{"formula": "K3TeF", "sg": "Pm-3m", "xc": "DFT-PBEsol", "electron effective mass m* [m_0]": 0.27}
{"formula": "BaSi₆N₈", "sg": "Imm2", "case": "under biaxial strain of +1% in the (100) plane, other dimensions fixed", "xc": "DFT-PBE", "electron effective mass m* [m_0]": 0.97}
{"formula": "h-BN", "sg": "P63/mmc", "case": "+0.8% uniaxial strain along [11-20]", "xc": "non-SCC DFTB+LJ (tight binding)", "electron effective mass m* [m_0]": 0.58}
{"formula": "MgGeO₃", "sg": "R32", "case": "-1.6% (112̄0) biaxial strain", "xc": "mBJ", "electron effective mass m* [m_0]": 0.41}
{"formula": "AlGaIn₄N₆", "sg": "Cm", "xc": "DFT-PBEsol", "electron effective mass m* [m_0]": 0.08}
{"formula": "HfGeO₄", "sg": "I4₁/a", "xc": "DFT-PBEsol", "electron effective mass m* [m_0]": 0.74}
{"formula": "Bi₂Cd₂S₄IBr", "sg": "Cm", "case": "under biaxial strain of +3.6% in the (001) plane, other dimensions fixed", "xc": "optB88-vdW", "electron effective mass m* [m_0]": 0.35}
{"formula": "TiPbY₂O₆", "sg": "R32", "xc": "PW91", "electron effective mass m* [m_0]": 2.48}